{"formula": "YBr₃", "sg": "C2/m, No. 12", "case": "ultrathin sheet, number of layers: 2", "xc": "PBE+D3(BJ)", "hole mass (harmonic mean over directions) [m_e]": 1.760}
{"formula": "TlAgAl₂F₈", "sg": "I4/mmm, No. 139", "xc": "AM05", "hole mass (harmonic mean over directions) [m_e]": 1.238}
{"formula": "ordered ZnSe₀.₆Te₀.₄", "sg": "Imm2, No. 44", "xc": "DFT-PBEsol", "hole mass (harmonic mean over directions) [m_e]": 0.376, "shear modulus (Hill average) [GPa]": 26.70, "Young's modulus (Hill average) [GPa]": 69.48, "Poisson's ratio (Hill average)": 0.301, "longitudinal speed of sound in a polycrystal [km/s]": 4.114}
{"formula": "CdHgZn₃S₅", "sg": "R3m, No. 160", "xc": "rev-vdW-DF2", "hole mass (harmonic mean over directions) [m_e]": 0.332}
{"formula": "B₂TaNbO₈", "sg": "I4̄m2, No. 119", "xc": "DFT-PBE", "hole mass (harmonic mean over directions) [m_e]": 1.857, "energy of mixing from BNbO4 and BTaO4 in the I41/amd structure [meV/atom]": -0.086}
{"formula": "Cd₃HgZn₂Te₆", "sg": "P1, No. 1", "xc": "PBE+D3", "hole mass (harmonic mean over directions) [m_e]": 0.127}
{"formula": "Sn₃SSe₅", "sg": "Cm, No. 8", "xc": "PBE+D3(BJ)", "hole mass (harmonic mean over directions) [m_e]": 0.576}
{"formula": "GaTeCl", "sg": "Pnnm, No. 58", "case": "ultrathin sheet, number of layers: 3", "xc": "r2SCAN+D3(BJ)-ATM", "hole mass (harmonic mean over directions) [m_e]": 0.328}
{"formula": "ordered Sn₀.₀₆₂₅Ge₀.₀₆₂₅Si₀.₈₇₅", "sg": "Amm2, No. 38", "xc": "DFT-PBEsol", "remark": "doubtful: the gap is so narrow that the bands may be inverted", "hole mass (harmonic mean over directions) [m_e]": 0.204}
{"formula": "ordered Cs₀.₅K₀.₅F", "sg": "P4/mmm, No. 123", "xc": "PBEsol+D3(BJ)", "remark": "doubtful", "hole mass (harmonic mean over directions) [m_e]": 1.524}
{"formula": "r-BN", "sg": "R3m, No. 160", "case": "ultrathin sheet, number of layers: 3", "xc": "DFT-r2SCAN", "hole mass (harmonic mean over directions) [m_e]": 1.165}
{"formula": "ordered HfSe₁.₅S₀.₅", "sg": "P3̄m1, No. 164", "xc": "rev-vdW-DF2", "hole mass (harmonic mean over directions) [m_e]": 0.267}